First-principles data

Compound & Space group & Method & Result \\
\hline
Ag$_{2}$F$_{6}$MgPd & C2/m & HSE & calculated direct band gap 3.29 eV; calculated energy gap including spin-orbit interaction 3.19 eV \\
LuTaO4 & P21/c & HSE & calculated direct band gap 5.48 eV; calculated energy gap including spin-orbit interaction 5.32 eV; calculated E$_{g}$^dir (with SOC) 5.41 eV \\
C$_{38}$H$_{12}$F$_{10}$N$_{4}$ & P$\bar{1}$ & HSE & calculated direct band gap 2.11 eV; calculated energy gap including spin-orbit interaction 1.97 eV \\
Hf$_{2}$N$_{2}$O & P1 & HSE & calculated direct band gap 3.27 eV; calculated energy gap including spin-orbit interaction 3.11 eV; calculated E$_{g}$^dir (with SOC) 3.26 eV \\
CaI$_{6}$Pu$_{2}$ & C2/m & HSE & calculated direct band gap 0.87 eV \\
Cs2CdSnI6 & Fm-3m & HSE & calculated direct band gap 1.98 eV; calculated energy gap including spin-orbit interaction 0.99 eV; calculated E$_{g}$^dir (with SOC) 1.83 eV \\
Cl$_{4}$I$_{2}$K$_{2}$Tc & C2/m & HSE & calculated direct band gap 2.61 eV \\
bismuth antimonate (BiSbO$_{4}$) & Cmcm & HSE & calculated direct band gap 3.85 eV; calculated energy gap including spin-orbit interaction 3.31 eV; calculated E$_{g}$^dir (with SOC) 3.81 eV \\
Br$_{6}$HgInU & P$\bar{3}$1c & HSE & calculated direct band gap 1.34 eV \\
C4H12N2O8SeU & C2/m, No. 12 & r²SCAN+rVV10 & calculated direct band gap 2.69 eV; calculated energy gap including spin-orbit interaction 2.36 eV \\
C20H28Br2N8 & P-1 & HSE & calculated direct band gap 3.81 eV; calculated energy gap including spin-orbit interaction 3.78 eV \\
B$_{2}$K$_{3}$O$_{6}$Y & P$\bar{3}$m1 & r²SCAN & calculated direct band gap 3.52 eV \\